Computed values

MgCd6Se3Te4 in R3m, neutral Te vacancy (site 2 of 4), 42-atom cell, from the pure elements by BEEF-vdW (remark: doubtful: it includes the strain energy of another functional's geometry) => E_f 1.9 eV